Q: What does GGA-PBEsol give for the B1 indium nitride (001) surface (14.0 Å thick layer)?
A: The surface energy is 0.93 J/m2.

Task: estimate the vdW-DF-C09 result for YBi<sub>2</sub>SbS<sub>6</sub> (Cm).
Answer: volume 24.9 Å³/atom

Task: estimate the PW91 result for LiLa3Ag4 (Im-3m) (remark: doubtful: the cell and its end members may not have kept one structure).
Answer: energy of mixing from LiAg and LaAg in the Pm-3m structure 73.48 meV/atom

Task: estimate the PET-OMat-S (machine-learned potential) result for Ga<sub>6</sub>AsSb<sub>5</sub> (Cm).
Answer: formation energy -0.16 eV/atom